HSE06 run on alpha-Al2O3 (R-3c), P on Al's site, charge -1, spin 1/2, about C3 symmetry, nucleus: Al with 6 O at 1.85 to 1.99 Å, 4.62 Å from the atom with the most spin, mean of 3 alike finished: ²⁷Al C_Q = 2.48 MHz, quadrupolar asymmetry parameter η_Q = 0.28, Voronoi spin population of the atom = 0.001 electrons